First-principles data

Formula	Symmetry	Case	Functional	Remark	Result
ThMgIr4	F-43m	193Ir Mössbauer spectrum	DFT-r2SCAN	-	ΔE_Q(Ir) -3.47 mm/s; V_zz at the Ir nucleus -22.5 ×10²¹ V/m²; Ir quadrupolar asymmetry parameter η_Q 0.00
orthorhombic FeRh4Ir	#47	-	r²SCAN+SOC	-	MAE/V 0.63 MJ/m³; MAE 0.32 meV per magnetic atom
Hf3Co8Ni	R3m	-	r²SCAN+SOC	-	MAE/V 1.20 MJ/m³; MAE 0.15 meV per magnetic atom; anisotropy field 3.8 T; κ (magnetic hardness) 1.56; upper bound on (BH)_max 124 kJ/m³
Sr8InSn2	C2/m	119Sn Mössbauer spectrum	DFT-r2SCAN	-	ΔE_Q(Sn) 0.26 mm/s; V_zz at the Sn nucleus -2.97 ×10²¹ V/m²; Sn quadrupolar asymmetry parameter η_Q 0.54
Li6NBr3	Ibca	Br on N's site, site 8a at 0 0 0, in the growth that favours it most	r²SCAN with HSE06 band edges	further charges may be stable	defect formation energy at the valence band maximum (q = +1) -0.57 eV
orthorhombic AgAuF3	#59	-	r²SCAN shifted to the HSE06 gap	-	direct-transition absorption coefficient α(589 nm) 34 per μm
tetragonal MnFeNi14	#123	-	r²SCAN+SOC	-	orbital moment per Mn atom (M ∥ c) 0.014 Bohr magnetons; orbital moment per Fe atom (M ∥ c) 0.050 Bohr magnetons; Mn orbital moment for magnetization along the a axis 0.016 Bohr magnetons; Fe orbital moment for magnetization along the a axis 0.052 Bohr magnetons
tetragonal RhPd2In3	#123	-	DFT-r2SCAN	metallic, and in good metals electrons carry most of the heat	Wiedemann–Franz estimate of κ_e at T = 300 K 50 W/mK; longitudinal wave speed c_L 4.25 km/s; shear-wave speed c_s 1.86 km/s; mean sound velocity v_m 2.10 km/s; Debye temperature T_D 242 K; minimum lattice thermal conductivity κ_min 0.67 W/mK